Crystal, Symmetry, System, Functional, Remark, Result
Na4(AsO4)(OH), Pnma, (100) facet, r²SCAN+rVV10, about 1.2 eV less on a face of like energy, E_vac − E_CBM (semilocal DFT) 2.45 eV; ionization energy (IE) calculated with a semilocal XC functional 6.76 eV
(001) melilite-type Ba2MgGe2O7 surface, -, -, DFT-r2SCAN, -, H2 adsorption energy ΔE_ads in the molecular state from r2SCAN -0.12 eV
Cs2NaInF6, Fm-3m, -, DFT-r2SCAN, -, enthalpy of formation -3.0 eV per atom
SmVO4, I41/a, -, DFT-r2SCAN, 4f moments left out, net magnetic moment μ 0.0 μB/atom
TaOs, Pm-3m, -, DFT-r2SCAN, -, net magnetic moment μ 0.0 μB/atom
LiCu4Au3, P4/mmm, -, DFT-r2SCAN, -, enthalpy of formation -0.1 eV per atom
HfZr2N4, Pnma, -, DFT-HSE06, -, calculated band gap 1.1 eV
LaPd6Si4, P-6m2, -, DFT-r2SCAN, -, mean atomic volume 16 Å³ per atom
Ag3BiTe4, C2/m, -, r²SCAN+rVV10, -, mean atomic volume 27 Å³ per atom
FeB-type LaSi, -, -, r²SCAN+rVV10, -, bulk modulus K 72 GPa
La2Ni7, R-3m, (0001) surface, DFT-r2SCAN, -, surface energy per unit area 1.1 J m-2
(101) Sr3P4 surface, Fdd2, -, DFT-r2SCAN, -, surface energy per unit area 0.7 J m-2